When a neutral F interstitial in Cd4Hg2SSe5 (R3, #146) (vs. pure elements, 24 atoms/cell) is calculated with r²SCAN+D3(BJ)-ATM, the ΔEf is -1.8 eV. We ran r²SCAN+D3(BJ) on an As substitutional on S (site 4 of 4) in TaWS4 (R3m, #160) (substituted fraction x = 1/16) and found that its a is 3.250 Å, its c lattice constant is 36.74 Å, its doped-site bond distance d_avg, averaged over the 3 nearest neighbours is 2.575 Å and its ΔV/V (per-atom volumes) is 0.707 %. When a neutral C-on-N antisite (site 2 of 5) in Nb6WC2N5 (P1) (28-atom cell, from the pure elements) is calculated with MACE-MPA-0 (machine-learned potential), the ΔEf is 1.4 eV. We ran rev-vdW-DF2 on a 2D sheet of Hf2NbSnS8 (P2/m, #10) (number of layers: 2) and found that its vacuum work function is 5.8 eV. When a S substitutional on I in AuI (gold(I) iodide) (Cmcm, #63) (substituted fraction x = 1/16) is calculated with HSE06+D3(BJ), the substitution energy is 1.6 eV. When a Br substitutional on Se (site 2 of 2) in V2CrS4Se2 (P3m1, #156) (substituted fraction x = 1/8) is calculated with rev-vdW-DF2 (remark: doubtful: the moment doesn't fit the electron count, so bands are partly filled on this k-mesh), the theoretical HOMO-LUMO gap is 0.000 eV. We ran GGA-PBEsol on K substituting for Nb in A15 Nb3Ge (Pm-3n) (1 in 24) and found that its substitution energy is 4.6 eV. We ran HISS on a Ta substitutional on Y in Y2Pd4InGe3 (C222, #21) (substituted fraction x = 1/6) and found that its electronic density of states near the Fermi level (within about 0.4 eV) is 0.397 states/eV per atom. We ran BEEF-vdW on a neutral O interstitial in TaAs2 (tantalum diarsenide) (C2/m, #12) (arsenic-rich, 36 atoms/cell) (remark: doubtful: it includes the strain energy of another functional's geometry) and found that its ΔEf is -0.6 eV. When the (100) surface of In4AlP3Sb2 (I-4m2) (8.6 Å film) is calculated with r²SCAN, the ionisation energy is 4.9 eV. When the (001) surface of SrH4N2 (I41/amd) (10.9 Å film) is calculated with optPBE-vdW, the theoretical energy band gap is 1.9 eV. We ran HSE on a (101) slab of Zr3RuFe2 (P4/mmm, #123) (12.0 Å slab) and found that its theoretical energy band gap is 0.0 eV. We ran HSE on CsPSSe2 (Immm) and found that its a is 7.532 Å, its length of lattice vector b is 9.637 Å, its c lattice constant is 9.890 Å, its calculated density is 3.274 g cm⁻³, its ⟨dNN⟩ is 2.474 Å and its closest atom–atom distance is 2.127 Å. We ran rVV10 on a neutral In vacancy (next to 1 Ga, 1 S and 2 Se) in In3GaSe2S2 (Cm) (24-atom cell, from the pure elements) and found that its ΔEf is 2.7 eV. We ran GGA-PBEsol on a neutral Mo antisite on the Se site (next to 4 Mo) in Chevrel-phase YMo6Se8 (vs. pure elements, 30 atoms/cell) and found that its ΔEf is 4.5 eV. We ran rMS-RPBEl on an In substitutional on Sr in Sr2AlNbO6 (strontium aluminum niobate) (Fm-3m, #225) (substituted fraction x = 1/8) (remark: doubtful: it includes the strain energy of another functional's geometry) and found that its substitution energy is 5.8 eV. When Fe2PtPdSiGe (P4mm, #99) is calculated with SCAN+rVV10, the electronic density of states near the Fermi level (within about 0.4 eV) is 0.636 states/eV per atom, the spin polarization P close to the Fermi level is -57.49 % and the largest local magnetic moment (spin contribution) is 2.356 μ_B. We ran HISS on a (110) slab of RuNbO4 (I41md, #109) (4.8 Å slab) and found that its largest local magnetic moment (spin contribution) is 0.740 μ_B. We ran GGA-PBEsol on a neutral K self-interstitial in KGeF3 (P21/m, #11) (30-atom supercell) and found that its largest host-atom relaxation distance is 0.796 Å. When a (100) slab of Pt2AgZn2 (approximately 7 Å thick, indexed in the unit cell of the ordered structure) is calculated with LDA, the vacuum work function is 5.0 eV. We ran r²SCAN on YScCS (P63mc, #186) and found that its theoretical energy band gap is 0.2 eV. We ran r²SCAN+rVV10 on a 2D sheet of NiSe (nickel selenide) (P-3m1, #164) (1L) and found that its cleavage energy is 0.4 J/m2. When As substituting for N in MgCN2 (R-3m) (1 in 32) is calculated with r²SCAN, the a is 3.309 Å, the c lattice constant is 14.23 Å, the average distance from the dopant atom to the nearest neighboring atom is 1.710 Å and the ΔV/V (per-atom volumes) is 3.550 %. We ran GGA-PBEsol on a (11-20) slab of FeIr2Pd (R-3m, #166) (6.7 Å slab) and found that its magnetic moment per atom is 0.7 Bohr magnetons per atom. When a Pb substitutional on Ga in Co3GaAl3 (R-3m, #166) (substituted fraction x = 1/4) is calculated with r²SCAN, the electronic density of states near the Fermi level (within about 0.4 eV) is 0.400 states/eV per atom, the spin polarization P close to the Fermi level is 19.98 %, the M_tot per cell is 4.737 μ_B and the largest local magnetic moment (spin contribution) is 0.597 μ_B. We ran PBEsol+DMFT on a Ge substitutional on Ni in Zr3NiO (Cmcm, #63) (substituted fraction x = 1/6) and found that its largest persistent d-electron local moment in the paramagnet is 0.065 μ_B and its largest instantaneous d-electron local moment is 1.067 μ_B. When a 2D sheet of Hf2Zr3Se4Te6 (Cm, #8) (number of layers: 2) is calculated with r²SCAN+D3(BJ), the cleavage energy is 0.4 J/m2. When Pd7InSb2As2 (C2/m, #12) is calculated with r²SCAN, the a is 5.529 Å, the length of lattice vector b is 5.529 Å and the c lattice constant is 15.45 Å. We ran r²SCAN+D3(BJ) on a (100) slab of In2GaAsSb2 (I-4m2, #119) (4.4 Å slab) (remark: doubtful: it includes the strain energy of another functional's geometry) and found that its surface formation energy is 0.5 J/m2. We ran r²SCAN+SOC on a (110) slab of Pd2Ag2Al (I4/mmm, #139) (4.1 Å slab) (remark: doubtful) and found that its electronic density of states near the Fermi level (within about 0.2 eV) is 0.383 states/eV per atom. When a (100) slab of YAgSe2 (P-421m, #113) (6.6 Å slab) is calculated with r²SCAN, the EA is 3.9 eV. We ran PET-OMat-S (machine-learned potential) on a neutral Sb vacancy defect (site 2 of 2) in CsKMg2Sb2 (P4mm, #99) (vs. pure elements, 24 atoms/cell) and found that its ΔEf is 2.8 eV.